Computed values

a free-standing (001) slab of monoclinic (P21/c) Hf0.5Zr0.5O2 with 6 cation layers (alternating Hf/Zr layers, 1 × (3 O → 2 N) substitution per face per 27 Å² cell) was studied in r²SCAN+rVV10 (remark: not checked against measurements), where its unsigned vacuum potential jump ΔV_vac between opposite faces equals 0.04 eV.

Within r²SCAN on r²SCAN+rVV10 geometries, a free-standing (100) film of 8 cation layers cut from tetragonal (P42/nmc) HfO2 (indexed on a 3.6 × 3.6 × 5.2 Å cell, with 4 H2O taken up on each face per 37 Å² cell) (remark: not checked against measurements; it may have no barrier to the lower form; some molecules are loosely bound and turn easily; sensitive to the arrangement of H; only metastable) is found to have an unsigned vacuum potential jump ΔV_vac between opposite faces of 0.05 eV.